First-principles data

Compound & System & Theory & Remark & Result \\
\hline
bare (110) face of tungsten & tricarbonyl(cycloheptatriene)molybdenum adsorbed on a full inhibitor layer of acetic acid (bound by AcOH → C2H3O2* + ½ H2; 7.4 per nm²), surface cell area 1.48 nm² & transition-state theory on rev-vdW-DF2//r2SCAN+rVV10 & not checked against measurements; with estimated vibrations & log10 k_des (k_des in s⁻¹) for desorption of the intact molecule at 150 °C 12.5 \\
bare (0001) face of ruthenium & pentakis(dimethylamido)tantalum adsorbed on a full inhibitor layer of (dimethylamino)trimethylsilane (bound by SiMe3(NMe2) → SiC5H14N* + ½ H2; 1.9 per nm²), surface cell area 1.57 nm² & transition-state theory on optB88-vdW//r2SCAN+rVV10 & not checked against measurements; with estimated vibrations & log10 k_des (k_des in s⁻¹) for desorption of the intact molecule at 150 °C 11.2; log10 k_des (k_des in s⁻¹) for desorption of the intact molecule at 250 °C 12.8 \\
hydroxylated m-ZrO₂(1̄11) with 4.5 bridging OH/nm² & H2 adsorbed on a full inhibitor layer of acetic acid (bound by AcOH + OH* → C2H3O2* + H2O; 4.5 per nm²), surface cell area 1.33 nm² & transition-state theory on rev-vdW-DF2//r2SCAN+rVV10 & r2SCAN+rVV10 missed its lab check on layers' densities and losses & log10 k_des (k_des in s⁻¹) for desorption of the intact molecule at 150 °C 12.9 \\
bare TiN(100) & tricarbonyl(trimethylenemethane)ruthenium adsorbed on a full inhibitor layer of benzenethiol (bound by PhSH → C6H5S* + ½ H2; 2.8 per nm²), 1.78 nm² cell & transition-state theory on r2SCAN+rVV10 & not checked against measurements; its electronic state is in doubt; with estimated vibrations & log10 k_des (k_des in s⁻¹) for desorption of the intact molecule at 150 °C 12.6 \\
bare (111) face of copper & trichloro(cyclopentadienyl)hafnium adsorbed on a full inhibitor layer of butanethiol (bound by BuSH → C4H9S* + ½ H2; 6.1 per nm²), surface cell area 1.48 nm² & transition-state theory on optB88-vdW//r2SCAN+rVV10 & not checked against measurements; with estimated vibrations & log10 k_des (k_des in s⁻¹) for desorption of the intact molecule at 150 °C 12.8 \\
methylated a-SiO₂ (SiOCH model) with 2.8 Si-CH₃ and 1.4 OH per nm² & MoCl5 adsorbed on a full inhibitor layer of (dimethylamino)trimethylsilane (bound by SiMe3(NMe2) + H* → SiC3H9* + C2H7N; 0.7 per nm²), surface cell area 1.45 nm² & transition-state theory on r2SCAN+rVV10 & not checked against measurements; one patch of a glass that a learned potential made; the slab may have a lower form; with estimated vibrations & log10 k_des (k_des in s⁻¹) for desorption of the intact molecule at 250 °C 12.6 \\
β-Si₃N₄(0001) with 6.0 OH/nm² and 6.0 NH/nm² & H2 adsorbed on a full inhibitor layer of bis(dimethylamino)dimethylsilane (bound by SiMe2(NMe2)2 + H* → SiC4H12N* + C2H7N; 2.0 per nm²), surface cell area 1.50 nm² & transition-state theory on HSE06-D3(BJ)//r2SCAN+rVV10 & r2SCAN+rVV10 missed its lab check on layers' densities and losses; the slab has a lower form & log10 k_des (k_des in s⁻¹) for desorption of the intact molecule at 150 °C 11.4; log10 k_des (k_des in s⁻¹) for desorption of the intact molecule at 250 °C 11.3; log10 k_des (k_des in s⁻¹) for desorption of the intact molecule at 350 °C 11.2; log10 k_des (k_des in s⁻¹) for desorption of the intact molecule at 450 °C 11.1 \\
Si(100)-(2×1), with one H on each dimer atom & tetrakis(ethylmethylamido)hafnium adsorbed, 1.18 nm² cell & transition-state theory on rev-vdW-DF2//r2SCAN+rVV10 & not checked against measurements & log10 k_des (k_des in s⁻¹) for desorption of the intact molecule at 150 °C 11.7 \\
OH-terminated amorphous Al₂O₃ (7.2 OH nm⁻²) & trimethylaluminium adsorbed on a full inhibitor layer of (dimethylamino)trimethylsilane (bound by SiMe3(NMe2) + H* → SiC3H9* + C2H7N; 2.7 per nm²), surface cell area 1.11 nm² & transition-state theory on rev-vdW-DF2//r2SCAN+rVV10 & not checked against measurements; one patch of a glass that a learned potential made; the slab has a lower form; with estimated vibrations & log10 k_des (k_des in s⁻¹) for desorption of the intact molecule at 150 °C 12.2 \\
OH-terminated amorphous HfO₂ (6.7 OH nm⁻²) & (cyclopentadienyl)tris(dimethylamido)hafnium adsorbed on a full inhibitor layer of trimethoxy(propyl)silane (bound by Si(nPr)(OMe)3 + H* → SiC5H13O2* + CH4O; 2.5 per nm²), surface cell area 1.19 nm² & transition-state theory on r2SCAN+rVV10 & not checked against measurements; one patch of a glass that a learned potential made; with estimated vibrations & log10 k_des (k_des in s⁻¹) for desorption of the intact molecule at 150 °C 11.9 \\
model of the native oxide film on cobalt, wurtzite CoO(0001) with bridging OH at a surface density of 5.7 nm⁻² & acetylacetone (enol) adsorbed, surface cell area 1.40 nm² & transition-state theory on rev-vdW-DF2//r2SCAN+rVV10 & not checked against measurements; this method nearly closes the oxide's gap & log10 k_des (k_des in s⁻¹) for desorption of the intact molecule at 150 °C 12.0 \\
bare Mo(110) & bis(cyclopentadienyl)dihydridomolybdenum adsorbed on a full inhibitor layer of butanethiol (bound by BuSH → C4H9S* + ½ H2; 5.9 per nm²), 1.54 nm² cell & transition-state theory on optB88-vdW//r2SCAN+rVV10 & not checked against measurements; with estimated vibrations & log10 k_des (k_des in s⁻¹) for desorption of the intact molecule at 150 °C 12.1; log10 k_des (k_des in s⁻¹) for desorption of the intact molecule at 250 °C 13.0 \\